As measured, Ca2GeO4 (Pnma) has a density of 3.53 g/cm³ (γ, olivine type). At the r2SCAN level, olivine-type Ca2GeO4 shows a theoretical density of 3.56 g/cm3, a formation energy ΔEcp relative to the most competing phases of -34 meV per atom and a cohesive energy Ec of 5.55 eV/atom.
At the r2SCAN level, Lu8O11 (P-1) shows a theoretical density of 9.41 g/cm3, a formation energy ΔEcp relative to the most competing phases of 28 meV per atom and a cohesive energy Ec of 7.16 eV/atom.
According to r2SCAN, Ta4BeSi3As4 (Pm, #6) has a theoretical density of 9.83 g/cm3, a formation energy ΔEcp relative to the most competing phases of 107 meV per atom, a cohesive energy Ec of 5.49 eV/atom and an electronic DOS g(EF) of 0.23 per eV per atom.
According to r2SCAN, KSrPO4 (Pnma, #62) has a theoretical density of 3.75 g/cm3, a formation energy ΔEcp relative to the most competing phases of -40 meV per atom and a cohesive energy Ec of 5.39 eV/atom.
At the r2SCAN level, Ni3Ir2Pt2 (R-3m, #166) shows a theoretical density of 16.96 g/cm3, a formation energy ΔEcp relative to the most competing phases of 52 meV per atom, a cohesive energy Ec of 5.68 eV/atom and an electronic DOS g(EF) of 0.71 per eV per atom.
According to r²SCAN+U, Cs2Li2CoO4 (P-1, #2) has a theoretical density of 4.49 g/cm3 and a formation energy ΔEcp relative to the most competing phases of 3 meV per atom.
At the r2SCAN level, Zr2Mn3Ge (P6_3/mmc, #194) shows a theoretical density of 6.92 g/cm3, a formation energy ΔEcp relative to the most competing phases of 63 meV per atom, a cohesive energy Ec of 4.54 eV/atom and an electronic DOS g(EF) of 0.55 per eV per atom.
At the r2SCAN level, Pd15As2 (P-1, #2) (NSP calculation) shows a theoretical density of 11.13 g/cm3, a cohesive energy Ec of 4.12 eV/atom and an electronic DOS g(EF) of 0.502 per eV per atom.
At the r²SCAN+rVV10 level, Cs2MgTe2 (Ibam) shows a theoretical density of 4.10 g/cm3, a formation energy ΔEcp relative to the most competing phases of -32 meV per atom and a cohesive energy Ec of 2.97 eV/atom.
According to PBEsol, MgPdPtPb (Cmcm, #63) has a theoretical density of 12.21 g/cm3, a formation energy ΔEcp relative to the most competing phases of 81 meV per atom and an electronic DOS g(EF) of 0.34 per eV per atom.
Experimentally, CdIn2Se4 (tetragonal pseudocubic, P-42m) has a density of 5.54 g/cm³. According to r²SCAN+rVV10, CdIn2Se4 (P4122) has a theoretical density of 5.92 g/cm3, a formation energy ΔEcp relative to the most competing phases of 45 meV per atom and a cohesive energy Ec of 3.16 eV/atom.
According to r2SCAN, PrAl2Si2 (P-3m1, #164) has a theoretical density of 3.91 g/cm3, a formation energy ΔEcp relative to the most competing phases of 7 meV per atom and an electronic DOS g(EF) of 0.34 per eV per atom.